Simulation summary

Q: What does PBEsol give for cubic OsO₂ (osmium dioxide) (Pa-3)?
A: The e-ph coupling constant is 0.303 and the electronic MFP λ_e (T = 300 K) is 7.667 nm.

Task: estimate the PBEsol result for Ta2C (Pnnm).
Answer: e-ph coupling constant 0.221 and electronic MFP λ_e (T = 300 K) 10.96 nm

Q: What does r2SCAN give for AgAl7 (Cmmm)?
A: The e-ph coupling constant is 0.417 and the electronic MFP λ_e (T = 300 K) is 15.11 nm.

Q: What does r2SCAN give for HfTaB2 (Amm2)?
A: The e-ph coupling constant is 0.320 and the electronic MFP λ_e (T = 300 K) is 10.19 nm.

Q: What does r2SCAN give for orthorhombic BaZn₂AlGe (Imm2)?
A: The e-ph coupling constant is 0.419 and the electronic MFP λ_e (T = 300 K) is 8.691 nm.

Q: What does PBEsol give for monoclinic Al₂Cu (C2/m)?
A: The e-ph coupling constant is 0.364 and the electronic MFP λ_e (T = 300 K) is 14.18 nm.

Q: What does PBEsol give for orthorhombic IrGaAl₂ (Cmcm) (using the CoGaAl₂ cell parameters)?
A: The e-ph coupling constant is 0.507 and the electronic MFP λ_e (T = 300 K) is 7.428 nm.

Q: What does r2SCAN give for rocksalt titanium mononitride (Fm-3m) (+3.6% shear, axes [001] and [110])?
A: The e-ph coupling constant is 0.753 and the electronic MFP λ_e (T = 300 K) is 3.779 nm.

Task: estimate the r2SCAN result for orthorhombic Ru₇Al (Fmm2).
Answer: e-ph coupling constant 0.566 and electronic MFP λ_e (T = 300 K) 3.136 nm

Task: estimate the r2SCAN result for monoclinic TiZrMoSi₆ (P2).
Answer: e-ph coupling constant 0.262 and electronic MFP λ_e (T = 300 K) 12.82 nm

Q: What does PBEsol give for orthorhombic Sc₂PdCuAl₄ (Amm2) (using the Y₂PdCuAl₄ cell parameters)?
A: The e-ph coupling constant is 0.240 and the electronic MFP λ_e (T = 300 K) is 8.634 nm.

Q: What does PBEsol give for TiAl5 (Cm)?
A: The e-ph coupling constant is 0.385 and the electronic MFP λ_e (T = 300 K) is 8.962 nm.